Crystal; Space group; Functional; Remark; Formation energy [eV/atom]; experiment
Ti5Nb intermetallic; Amm2; HSE06; doubtful: it includes the strain energy of another functional's geometry; 0.08; -
zirconium bromide (ZrBr2); R-3; PET-MAD-S 1.6 (machine-learned potential); -; -1.55; ZrBr2 (phase not stated): formation enthalpy = -96.7 kcal/mol (298 K)
Hg3BeTe3S; Pm; PBEsol; -; -0.16; -
Ti2TaMo2 intermetallic; R-3m; PBEsol; -; -0.14; -